Simulation summary

When TiN (No. 187) (in the unit cell of MoN) is calculated with DFT-r2SCAN, the magnetic moment is 0.44 μB per atom.
When Cs₃CrO₈ (No. 121) is calculated with RS-DDH, the magnetic moment is 0.08 μB per atom.